Simulation summary

Crystal  Space group  Method  Lattice constant a [Å]  Lattice constant b [Å]  Lattice constant c [Å]  Density [g/cm³]  Mean distance to the nearest neighbour [Å]  Mean distance from Mn to its 14 nearest neighbours [Å]
MnCo3Ga2  Cmmm  DFT-PBEsol  3.983  11.93  2.897  8.957  2.436  2.612